Calculated properties

Within r²SCAN shifted to the HSE06 gap, ordered Cd$_{0.5}$Zn$_{0.5}$O (Cmc2$_{1}$) is found to have a RI at 589 nm (along a) of 2.23, a refractive index along the b axis at 589 nm of 2.23 and a refractive index along the c axis at 589 nm of 2.38.